Computed values

Crystal  Symmetry  System  Theory  Remark  Result
intermetallic Ta3MnFe2  P4/mmm, #123  -  AM05  doubtful: it includes the strain energy of another functional's geometry  enthalpy of formation -0.21 eV per atom
Hg3ZnSTe3  R3m, #160  +1.8% shear strain between [11-20] and [0001]  evGW@r2SCAN  -  theoretical smallest direct gap 0.369 eV